Calculated properties

Compound; Space group; Theory; Formation energy [eV per atom]
double perovskite La2NiIrO6; -; r2SCAN+U; -2.49
HfNb3Ge4Sb3Te; P4mm; GGA-PBEsol; -0.47
Mg3CoO4; I-43m; r2SCAN+U; -2.59
Ti7SnO16; P21/m; r²SCAN; -3.12
Ni6Pd5Ge6; I4/mmm; r²SCAN; -0.38
Ta28HgTe4Se4; P4mm; r2SCAN+rVV10; -0.23
Y2Zr3N6; C2/m; r²SCAN; -1.84
RbInO2; R-3m; r²SCAN; -1.74